Calculated properties

* the gas-phase abstraction Si2H6 + Br → SiH3SiH2 + HBr: ωB97X-D3(BJ) new Br–H bond length in the second product 1.42 Å, Mayer bond index for the Br-H bond formed in the second product 0.99, Br Hirshfeld charge (product 2) -0.10 e